At the PET-OMAD-S (machine-learned potential) level, InGa4As4Sb (No. 44) shows a bulk modulus of 57 GPa.

According to MEAM (force field), MnCo4Ni8 (C2/m) has a bulk modulus of 191 GPa.

At the GGA-PBEsol level, KGeF2Cl (No. 11) shows a bulk modulus of 12 GPa.

According to MACE-MPA-0 (machine-learned potential), Hf4Pd2Ag5Au (No. 107) has a bulk modulus of 140 GPa.

At the MACE-MPA-0 (machine-learned potential) level, Ir3RuO8 (No. 148) shows a bulk modulus of 264 GPa.

According to r²SCAN, GeSb3 (No. 166) has a bulk modulus of 36 GPa.

According to GGA-PBEsol, Ta5Ni8 (No. 166) has a bulk modulus of 234 GPa.

At the SevenNet-0+D3(BJ) (machine-learned potential) level, MgSn7O8 (No. 38) shows a bulk modulus of 26 GPa.

According to SevenNet-l3i5 (machine-learned potential), La6As3BiSb2 (C2/m) has a bulk modulus of 54 GPa.

At the GGA-PBEsol level, CsRbH2Br2Cl2 (C2) shows a bulk modulus of 12 GPa.

According to HSE, La6IrTe2 (No. 189) has a bulk modulus of 52 GPa.

At the MACE-MPA-0 (machine-learned potential) level, Cu2HgSnSeS3 (No. 8) shows a bulk modulus of 56 GPa.